formula  space group  theory  density of states within about 0.2 eV of the Fermi level [states/eV per atom]  mean Fermi velocity [10⁵ m/s]
La  I4/mmm  AM05+SOC  1.922  4.036